DFT results

the half-reaction [VO$_2$(H$_2$O)$_4$]⁺(aq) + H⁺(aq) + e⁻ → [VO(OH)(H$_2$O)$_4$]⁺(aq) was studied in PBE0-D3(BJ)/SMD//B3LYP-D4 with 12 explicit outer waters (remark: the method's mean absolute error on like measurements is 0.19 V), where its standard reduction potential on the SHE scale equals 0.99 V.
the aqueous half-reaction [MoOF3(OH)(H2O)] + e⁻ ⇌ [MoOF3(OH)(H2O)]⁻ was studied in r2SCAN-D4/SMD//B3LYP-D4 with no outer waters and a literature proton hydration energy (remark: the same calculation in ωB97M-V/SMD missed its lab check; the method's mean absolute error on like measurements is 0.26 V), where its standard reduction potential on the SHE scale equals 0.20 V.
Within PBE0-D3(BJ)/SMD//B3LYP-D4 with 12 explicit outer waters, the aqueous half-reaction [RuO(H2O)5]²⁺ + e⁻ ⇌ [Ru(OH)2(H2O)4]⁺ (remark: the method's mean absolute error on like measurements is 0.19 V) is found to have a standard reduction potential on the SHE scale of 0.93 V.
Within r2SCAN-D4/SMD//B3LYP-D4 with 12 explicit outer waters, the aqueous half-reaction [Ru(OH)(H2O)5]²⁺ + e⁻ ⇌ [Ru(OH)(H2O)5]⁺ (remark: the method's mean absolute error on like measurements is 0.30 V) is found to have a standard reduction potential on the SHE scale of -0.68 V.
Within PBE0-D3(BJ)/SMD//B3LYP-D4 with no outer waters and a literature proton hydration energy, the aqueous half-reaction [SnCl2(H2O)4]²⁺ + 2 e⁻ ⇌ [SnCl2(H2O)2] + 2 H2O (remark: the same calculation in ωB97M-V/SMD missed its lab check; the method's mean absolute error on like measurements is 0.38 V) is found to have a standard reduction potential on the SHE scale of 0.90 V.
Within PBE0-D3(BJ)/SMD//B3LYP-D4 with 12 explicit outer waters, the aqueous half-reaction [MoOF3(OH)(H2O)]⁻ + H⁺ + e⁻ ⇌ [MoF3(OH)2(H2O)]⁻ (remark: the method's mean absolute error on like measurements is 0.19 V) is found to have a standard reduction potential on the SHE scale of -0.26 V.
Within PBE0-D3(BJ)/SMD//B3LYP-D4 with no outer waters and a literature proton hydration energy, the aqueous half-reaction [Co(C5H7O2)(H2O)4]²⁺ + e⁻ ⇌ [Co(C5H7O2)(H2O)4]⁺ (ligand, in any protonation state: acetylacetonate) (remark: the same calculation in ωB97M-V/SMD missed its lab check; the method's mean absolute error on like measurements is 0.38 V; a ligand is largely a radical, so the oxidation state is only formal) is found to have a standard reduction potential on the SHE scale of 1.49 V.
the electrochemical reduction of [SbCl$_2$(OH)$_4$]⁻(aq) to [SbCl$_2$(OH)$_2$]⁻(aq) + 2 H$_2$O by 2 e⁻ and 2 H⁺ was studied in PBE0-D3(BJ)/SMD//B3LYP-D4 with no outer waters (remark: the same calculation in ωB97M-V/SMD missed its lab check; the method's mean absolute error on like measurements is 0.38 V), where its standard reduction potential on the SHE scale equals 0.78 V.
the aqueous half-reaction [Pd(OH)4(H2O)2] + 2 e⁻ ⇌ [Pd(OH)4]²⁻ + 2 H2O was studied in r2SCAN-D4/SMD//B3LYP-D4 with 12 explicit outer waters (remark: the method's mean absolute error on like measurements is 0.30 V), where its standard reduction potential on the SHE scale equals 0.61 V.
the aqueous half-reaction [VO2Cl(H2O)3] + e⁻ ⇌ [VOCl(OH)2(H2O)]⁻ + H2O was studied in ωB97M-V/C-PCM//B3LYP-D4 with no outer waters and a literature proton hydration energy (remark: the same calculation in ωB97M-V/SMD missed its lab check), where its standard reduction potential on the SHE scale equals 1.02 V.
the aqueous half-reaction [RuOF4(HF)] + 2 e⁻ ⇌ [RuF5(OH)]²⁻ was studied in LC-ωPBE-D3(BJ)/SMD//B3LYP-D4 with no outer waters and a literature proton hydration energy (remark: the same calculation in ωB97M-V/SMD missed its lab check; the method's mean absolute error on like measurements is 0.44 V), where its standard reduction potential on the SHE scale equals 2.25 V.
Within PBE0-D3(BJ)/SMD//B3LYP-D4 with no outer waters and a literature proton hydration energy, the aqueous half-reaction [SnF4(H2O)2] + 2 e⁻ ⇌ [SnF4]²⁻ + 2 H2O (remark: the same calculation in ωB97M-V/SMD missed its lab check; the method's mean absolute error on like measurements is 0.38 V) is found to have a standard reduction potential on the SHE scale of -0.19 V.